DFT results

r2SCAN+rVV10 run on amorphous SiO2 with 4.1 × 10¹⁴ OH groups/cm², reaction O-H* + Ta(NMe2)5 → O-Ta(NMe2)4* + HNMe2 (first ligand exchange), 1.45 nm² cell (remark: not checked against measurements; one patch of a glass that a learned potential made) finished: ΔE_ads of the pre-reaction complex (negative when bound) = -1.27 eV, energy of the separated products relative to the separated reactants = -1.47 eV, ΔE from infinitely separated reactants to infinitely separated products for the best of the sites tested = -1.95 eV, relative energy of the adsorbed product state before desorption (separated reactants = 0) = -1.96 eV, gaseous product desorption energy = 0.49 eV
RPBE//r2SCAN+rVV10 run on fluorinated α-Al2O3(0001), with 15.3 F per nm², ligand transfer F* + In(CH3)3 → CH3* + InF(CH3)2, which hands CH3 to a top Al atom (originally bonded to 3 O and 3 F), 1.37 nm² cell (remark: not checked against measurements) finished: ΔE_ads before reaction (negative if bound) = 0.26 eV, net reaction energy including product desorption, relative to the separated reactants = 1.70 eV, reaction energy with products still adsorbed, relative to the separated reactants = 0.96 eV, E_des of the gaseous product = 0.74 eV
RPBE//r2SCAN+rVV10 run on F-terminated Si(100)-(2×1), one F per dimer atom, etch step (*Si)SiF3 + Br(g) → *Si• + SiBrF3(g) (Br• breaking the last Si-Si back bond; once the site has reacted with 2 F2), 1.18 nm² cell (remark: not checked against measurements; without the halogen atom's spin-orbit coupling) finished: ΔE_ads before reaction (negative if bound) = 0.06 eV, net reaction energy including product desorption, relative to the separated reactants = -2.49 eV
r2SCAN+rVV10 run on otherwise H-covered 3C-SiC(001)-2×1, reaction H(g) + CH3* → CH4(g) (abstraction by a radical) at a surface Si atom, a neighbouring Si bears H, 1.52 nm² cell (remark: not checked against measurements; the surface has already gained unpaired spins) finished: adsorption energy of the reactant before it reacts (negative values mean binding) = -0.68 eV
RPBE//r2SCAN+rVV10 run on β-Si3N4(10-10) with NH2 at 4.5 × 10¹⁴ cm⁻² and NH at 4.5 × 10¹⁴ cm⁻², reaction N-H* + WF6 → N-WF5* + HF (first ligand exchange), 1.32 nm² cell (remark: not checked against measurements; includes a rearrangement of the surface; other bonds change too) finished: ΔE_ads of the pre-reaction complex (negative when bound) = 0.16 eV
ωB97M-V//r2SCAN+rVV10 run on SnF4(001), ligand transfer F* + TiCl4 → Cl* + TiFCl3, which hands Cl to a top Sn atom (originally bonded to 6 F; already with 2 Cl in place of as many F), 1.65 nm² cell (remark: not checked against measurements) finished: ΔE_ads before reaction (negative if bound) = -0.43 eV, net reaction energy including product desorption, relative to the separated reactants = 0.29 eV, reaction energy with products still adsorbed, relative to the separated reactants = -0.08 eV, E_des of the gaseous product = 0.37 eV
RPBE//r2SCAN+rVV10 run on Si0.5Ge0.5(100)-(2×1), with one H on each dimer atom, etch step (*Ge)2(*SiH)Ge• + IF5(g) → (*Ge)2(*SiH)GeF + IF4(g) (the dangling bond taking F from IF5), 1.22 nm² cell (remark: not checked against measurements; one random arrangement of the alloy) finished: ΔE_ads prior to reaction (< 0 when bound) = 0.18 eV
HSE06-D3(BJ)//r2SCAN+rVV10 with a ωB97M-V cluster correction run on 2×1-reconstructed Ge(001), otherwise Cl-terminated, reaction SbH3(g) → SbH2* + H* (dissociative adsorption) at the two atoms of one dimer (bare Ge and bare Ge), 2.56 nm² cell (remark: not checked against measurements) finished: adsorption energy of the reactant before it reacts (negative values mean binding) = -1.41 eV, ΔE_rxn from the separated reactants to the product = -2.28 eV
rev-vdW-DF2//r2SCAN+rVV10 run on m-HfO2(-111), clean surface, etch step *HfCl + HCl(g) → *HfCl-Cl + H (on 1 O), where Cl is shared with Hf (HCl splitting its H-Cl bond; once the site has reacted with 1 HCl), 1.31 nm² cell (remark: not checked against measurements) finished: ΔE_ads before reaction (negative if bound) = -0.69 eV
RPBE//r2SCAN+rVV10 run on hydroxylated anatase TiO2(001), OH_t density = 4.7 nm⁻² (t = terminal), reaction O-H* + TiCp(NMe2)3 → O-Ti(NMe2)3* + CpH (first ligand exchange), 1.28 nm² cell (remark: not checked against measurements; charge probably enters the slab's conduction band, so it's sensitive to the k-mesh and method) finished: adsorption energy of the reactant before it reacts (negative values mean binding) = 0.36 eV
HSE06-D3(BJ)//r2SCAN+rVV10 run on AlN(0001) with F at three quarters of a monolayer relative to the top Al layer, ligand transfer F* + BCl3 → Cl* + BFCl2, which hands Cl to a top Al atom (originally bonded to 3 N and 3 F), 1.33 nm² cell (remark: not checked against measurements; the polar slab has an unscreened field) finished: ΔE_ads before reaction (negative if bound) = -2.37 eV, net reaction energy including product desorption, relative to the separated reactants = -0.72 eV, reaction energy with products still adsorbed, relative to the separated reactants = -2.51 eV, E_des of the gaseous product = 1.78 eV
r2SCAN+rVV10 run on fluorinated bixbyite In2O3(111), with 3.4 F per nm², ligand transfer F* + SnCl4 → Cl* + SnFCl3, which hands Cl to a top In atom (originally bonded to 3 O and 3 F), 1.78 nm² cell (remark: not checked against measurements; the reagent may bind far more strongly at the surface's O) finished: ΔE_ads before reaction (negative if bound) = -2.06 eV
RPBE//r2SCAN+rVV10 run on clean InAs(001)-β2(2×4), reaction H2S(g) → SH* + H* (dissociative adsorption) at the two atoms of one dimer (bare As and bare As), the dimer is a top one, 2.96 nm² cell (remark: not checked against measurements) finished: adsorption energy of the reactant before it reacts (negative values mean binding) = -0.15 eV, ΔE_rxn from the separated reactants to the product = 0.58 eV
rev-vdW-DF2//r2SCAN+rVV10 run on uncovered In0.5Ga0.5As (110) crystal face, etch step *Ga + *AsH2 + HCl(g) → *Ga-Cl + AsH3(g) (HCl turning AsH2 into AsH3, with its Cl going to Ga; once the site has reacted with 2 HCl), 1.46 nm² cell (remark: not checked against measurements; the alloy is an ordered stand-in) finished: ΔE_ads prior to reaction (< 0 when bound) = -0.51 eV, energy of the separated products relative to the separated reactants = -0.66 eV, relative energy of the adsorbed product state (separated reactants = 0) = -0.21 eV
HSE06-D3(BJ)//r2SCAN+rVV10 run on amorphous ZrF4, ligand transfer F* + TiCl4 → Cl* + TiFCl3, which hands Cl to a top Zr atom (originally bonded to 6 F), 1.39 nm² cell (remark: not checked against measurements; one site of one small amorphous model) finished: ΔE_ads before reaction (negative if bound) = -0.57 eV, net reaction energy including product desorption, relative to the separated reactants = 0.04 eV, reaction energy with products still adsorbed, relative to the separated reactants = -0.58 eV, E_des of the gaseous product = 0.62 eV
HSE06-D3(BJ)//r2SCAN+rVV10 run on hydroxylated monoclinic ZrO2(-111), with 4.5 bridging OH per nm², reaction O-AlMe(OiPr)* + H2O → O-Al(OH)(OiPr)* + CH4 (co-reactant's ligand exchange; following O-H* + AlMe2(OiPr) → O-AlMe(OiPr)* + CH4; the grafted Al is bonded to two O of the surface), 1.33 nm² cell (remark: not checked against measurements; includes a rearrangement of the surface) finished: ΔE_ads of the pre-reaction complex (negative when bound) = -1.24 eV
RPBE//r2SCAN+rVV10 run on clean GaAs(111)A-(2×2) surface, reaction Ga(CH3)3(g) → Ga(CH3)2* + CH3* (dissociative adsorption; Ga(CH3)2 goes to the As atom and CH3 to the Ga atom) at two bonded surface atoms (bare Ga and bare As), 1.66 nm² cell (remark: not checked against measurements) finished: adsorption energy of the reactant before it reacts (negative values mean binding) = 0.28 eV, ΔE_rxn from the separated reactants to the product = 0.02 eV
rev-vdW-DF2//r2SCAN+rVV10 run on amorphous InGaZnO4 with 6.9 OH per nm², reaction O-SiH2Cl* + H2O → O-SiH2(OH)* + HCl (co-reactant's ligand exchange; following O-H* + SiH2Cl2 → O-SiH2Cl* + HCl; the grafted Si is bonded to one O of the surface), 1.16 nm² cell (remark: not checked against measurements; one patch of a glass that a learned potential made) finished: adsorption energy of the reactant before it reacts (negative values mean binding) = -0.68 eV, E_rxn at the most stable site found (separated products vs. separated reactants) = -0.11 eV